Computed values

* Ga3Al3P4As2 (space group Pmm2), uniaxial strain ∥ [010]: +2%, transverse dimensions constant: r2SCAN calculated band gap 1.5 eV
* Pt2Cu3Al5 (space group P4/mmm), biaxially strained by -0.75% in the (001) plane: r2SCAN calculated band gap 0.0 eV
* Ge2Sb2Se5 (space group Cm): HSEsol calculated band gap 0.2 eV
* MoTe2, sheet, +2.4% uniaxial strain along a shortest lattice vector: PBE0@PBE calculated band gap 2.3 eV